{"formula": "cubic gallium arsenide", "sg": "F-43m, #216", "case": "B_Ga at the Ga core of the perfect 60° dislocation, Burgers vector 1/2⟨110⟩, line along ⟨110⟩, glide plane (111), core structure: glide set, with a 5/7 ring and a single period, one defect per 16.0 Å of line", "xc": "r²SCAN", "remark": "this method missed its lab check in Si", "defect–dislocation interaction energy at defect charge q = 0, with attraction counted as positive [eV]": 0.75}
{"formula": "cubic carbon", "sg": "Fd-3m, #227", "case": "substitutional Si on the C site at a perfect 60° dislocation, Burgers vector 1/2⟨110⟩, line along ⟨110⟩, glide plane (111), core structure: glide set, with a 5/7 ring and its core atoms paired along the line, one defect per 10.1 Å of line", "xc": "dielectric-dependent r2SCAN hybrid on r2SCAN geometries", "remark": "the same calculation in r2SCAN missed its lab check in Si", "defect–dislocation interaction energy at defect charge q = 0, with attraction counted as positive [eV]": 4.10}
{"formula": "cubic indium phosphide", "sg": "F-43m, #216", "case": "Mn_In at the In core of the perfect 60° dislocation, Burgers vector 1/2⟨110⟩, line along ⟨110⟩, glide plane (111), core structure: glide set, with a 5/7 ring and a single period, one defect per 16.7 Å of line", "xc": "HSE06 on r2SCAN geometries", "remark": "the same calculation in r2SCAN missed its lab check in Si", "defect–dislocation interaction energy at defect charge q = 0, with attraction counted as positive [eV]": 0.51}
{"formula": "W", "sg": "Im-3m", "case": "In on W's site at the 1/2⟨111⟩ 71° mixed dislocation, Burgers vector 1/2⟨111⟩, line along ⟨111⟩, glide plane (110), one defect per 8.2 Å of line", "xc": "RPBE on PBEsol geometries", "remark": "the same calculation in r2SCAN missed its lab check", "dislocation binding energy Eb (Eb > 0 means attraction) [eV]": 1.18}
{"formula": "cubic silicon", "sg": "Fd-3m, #227", "case": "interstitial arsenic atom at a 90° Shockley partial dislocation, Burgers vector 1/6⟨112⟩, line along ⟨110⟩, glide plane (111), core structure: glide set, with the double-period reconstruction, one defect per 15.4 Å of line", "xc": "dielectric-dependent r2SCAN hybrid on r2SCAN geometries", "remark": "the same calculation in r2SCAN missed its lab check; the core shifts or is rebuilt, so it depends on the defects' spacing", "defect–dislocation interaction energy at defect charge q = 0, with attraction counted as positive [eV]": 3.03}
{"formula": "cubic aluminum phosphide", "sg": "F-43m, #216", "case": "Cu_Al substitutional defect at a 30° Shockley partial with Al core, Burgers vector 1/6⟨112⟩, line along ⟨110⟩, glide plane (111), core structure: glide set, with its core atoms paired along the line, one defect per 15.5 Å of line", "xc": "dielectric-dependent r2SCAN hybrid on r2SCAN geometries", "remark": "the same calculation in r2SCAN missed its lab check in Si", "Eb to the dislocation, attraction positive, EF − E_VBM = 55% of Eg, q = 0 at the core and -1 in the bulk [eV]": 2.02}
{"formula": "ZnO", "sg": "P63mc", "case": "Al on Zn's site at the threading mixed (a+c) dislocation, Burgers vector 1/3⟨11-23⟩, line along [0001], glide plane (1-100), lowest core structure found, one defect per 10.4 Å of line", "xc": "r²SCAN", "remark": "this method missed its lab check in Si; the core shifts or is rebuilt, so it depends on the defects' spacing; may not be converged with the cell's size", "defect–dislocation interaction energy at defect charge q = +1, with attraction counted as positive [eV]": 0.42}
{"formula": "cubic silicon carbide", "sg": "F-43m, #216", "case": "V_Si at the C core of the Lomer edge dislocation, Burgers vector 1/2⟨110⟩, line along ⟨110⟩, glide plane (001), core structure: 5/7 ring, one defect per 12.3 Å of line", "xc": "r²SCAN", "remark": "this method missed its lab check in Si; the crystal between the cell's cores is strongly sheared; a neighbour fills the vacancy at the core or in the bulk", "defect–dislocation binding energy at midgap EF, q = +1 at the core and q = +2 in the bulk, positive for attraction [eV]": 2.89, "defect–dislocation interaction energy at defect charge q = +2, with attraction counted as positive [eV]": 2.01, "defect–dislocation interaction energy at defect charge q = +1, with attraction counted as positive [eV]": 3.06}